compound & symmetry & method & result \\
\hline
Cd3Zn2Se2Te3 & R3m & r²SCAN & hole mass (harmonic mean over directions) 0.290 m_e \\
MgMnSn₂O₆ (magnesium manganese tin oxide) & R3 & HSE06 & hole mass (harmonic mean over directions) 2.470 m_e; largest spin moment on one atom 4.386 μB \\